Simulation summary

* interstitial O at the interfaces of SiO$_2$ on both polar surfaces of Al$_{0.25}$Ga$_{0.75}$N, 2.4 Å into the Al0.25Ga0.75N from interface 2, the N face, (000-1), of Al0.25Ga0.75N against SiO2, bonded to 2 Al + 2 Ga at charge +2, bonded to 2 Al + 1 Ga at charge -2: HSE06 hybrid DFT (remark: one site in one model; includes a wider rearrangement of the stack; the defect moves or rebonds away from this site; this method missed its lab check) defect transition level (+2/0) above E$_V$ of Al$_{0.25}$Ga$_{0.75}$N 1.55 eV, E$_{CBM}$(Al$_{0.25}$Ga$_{0.75}$N) − ε(+2/0) 2.17 eV, trap energy E$_T$ − E$_V$ for the +2/0 transition, with respect to the a-SiO$_2$ valence band 2.45 eV, separation between the amorphous SiO$_2$ conduction-band edge and the +2/0 trap level, E$_C$ − E$_t$ 5.02 eV
* Si on Ga's site with added H near the interface of Si3N4 on the polar faces of Al0.25Ga0.75N, 3.2 Å into the Al0.25Ga0.75N from interface 1, the metal face, (0001), of Al0.25Ga0.75N against Si3N4: HISS (remark: one site in one model; shallow levels aren't counted; the passivant doesn't stay bonded at the defect; its depth differs with its charge) lowest-energy charge state with the Fermi level at the Al$_{0.25}$Ga$_{0.75}$N valence band edge 2 e, stable charge state for the Fermi level at the Al$_{0.25}$Ga$_{0.75}$N conduction band minimum 0.00 e